formula, theory, Sc-Cl distance (reacting bond in the first reactant) [Å], Sc-Cl Mayer bond order (reacting bond in the first reactant), Hirshfeld charge on the Sc in the first reactant [e]
gas-phase abstraction ScCp2Cl + GeH3 → ScCp2 + GeH3Cl, ωB97X-D3(BJ), 2.37, 1.00, 0.44